DFT results

With r2SCAN, we obtain for Rh6 V1 W1 [P-6m2] a D(E) averaged from about 0.2 eV below to about 0.2 eV above E_F of 0.628 states/eV per atom.
With PET-OMat-S (machine-learned potential), we obtain for MgCu2In [P4/mmm] a formation energy from the elements of -0.04 eV per atom.
With evGW0@r2SCAN, we obtain for zinc monoxide (ZnO) [P6_3mc] a calculated E_g (direct) of 2.580 eV. Experimentally, ZnO (hexagonal, P63mc) has a band gap of 3.35 eV.
Calculations on N1 Nb1 V1 [P31m] with MACE-MPA-0 (machine-learned potential) yield a lowest zone-center optical phonon frequency (negative if imaginary) of 114.4 cm-1.